DFT results

Compound & Case & Theory & Remark & Average cation–OH bond length for 2-fold coordinated OH on the positive polar surface [Å] & Mean Bader charge on OH bonded to 2 cations at the positive polar face [e] \\
\hline
substrate-free Hf₀.₅Zr₀.₅O₂ film with a thickness of 4 cation layers, cut parallel to the (101) plane of the polar Pca21 crystal & [001] polar axis, Hf and Zr on alternating atomic planes, coverage per 37 Å² of 1 OH⁻ (positive face) and 1 H⁺ (negative face) & r2SCAN+rVV10 & not checked against measurements & 2.21 & -0.70 \\